{"compound": "BiTe (bismuth monotelluride)", "space_group": "#225", "method": "r2SCAN+rVV10", "ratio of the two largest principal plasma energies (smaller/larger)": 1, "solar absorptivity of a planar surface [%]": 10, "localized surface plasmon resonance quality factor −ε_1/ε_2 at 350 nm": 2.72, "R at 350 nm [%]": 81, "reflectance difference between polarizations at 350 nm [points]": 0}